Computed values

1. Ti5TaRu6 in Immm, neutral Ta-on-Ru antisite (next to 2 Ta and 6 Ti), 24-atom cell: r²SCAN+rVV10 (remark: doubtful: the average over energy may be far from the value at the Fermi level itself, and can even change the other way) near-Fermi-level density of states (DOS, window half-width ≈ 0.4 eV) 0.335 states/eV per atom
2. Ti2PdCu2Zn2 in R-3m: r²SCAN polycrystalline transverse sound velocity 2.495 km/s, elastic-constant Debye temperature TD 347.3 K